crystal & system & functional & remark & result \\
\hline
an O vacancy with 2 N in place of 2 O beside it near the interface of amorphous SiO2 on amorphous InGaZnO4 & 0.8 Å into the amorphous InGaZnO4 from interface 1 & HSE06 & one site in one model; this method missed its lab check & Fermi contact coupling of 14N at the atom carrying the most spin, charge state +3 29.0 MHz \\
O vacancy plus added NH near the interface between amorphous Al$_{2}$O$_{3}$ and the amorphous InGaZnO$_{4}$ beneath it & distance from interface 2 into the amorphous InGaZnO$_{4}$: 0.7 Å & HSE06 & one site in one model; the passivant doesn't stay bonded at the defect; this method missed its lab check & Fermi contact coupling of 14N at the atom carrying the most spin, charge state +3 32.7 MHz \\
near-interfacial V_O defect with one N atom added, a-HfO$_{2}$ on a-In$_{3}$GaZn$_{2}$O$_{8}$ & distance from interface 2 into the amorphous HfO$_{2}$: 0.0 Å & HSE06 & one site in one model; this method missed its lab check & Fermi contact coupling of 14N at the atom carrying the most spin, charge state 0 24.6 MHz \\
V_O complex with 2 N replacing 2 neighboring O, near the a-HfO$_{2}$/a-InGa$_{3}$Zn$_{2}$O$_{8}$ interface & distance from interface 1 into the amorphous InGa$_{3}$Zn$_{2}$O$_{8}$: 0.7 Å & HSE06 & one site in one model; the defect moves or rebonds away from this site; this method missed its lab check & Fermi contact coupling of 14N at the atom carrying the most spin, charge state +3 27.0 MHz \\